GAM run on ordered Zr₀.₅Ti₀.₅B₂(112̄0) (space group #191), 7.7 Å slab finished: DOS near E_F (about ±0.2 eV) = 0.453 states/eV per atom
DFT (PBEsol) run on SrAu₆Si (space group #166) finished: DOS near E_F (about ±0.2 eV) = 0.343 states/eV per atom, G_H = 11.32 GPa, isotropic Young's modulus in the Voigt–Reuss–Hill (VRH) scheme = 32.77 GPa, elastic stiffness constant C11 = 165.1 GPa, elastic stiffness constant C12 = 90.35 GPa, elastic stiffness constant C13 = 79.92 GPa
TM run on MoPd₈(100) (space group #139), 8.2 Å slab finished: DOS near E_F (about ±0.2 eV) = 1.224 states/eV per atom
WC run on Zr₂PdGa(110) (space group #123), 8.5 Å slab finished: DOS near E_F (about ±0.2 eV) = 1.097 states/eV per atom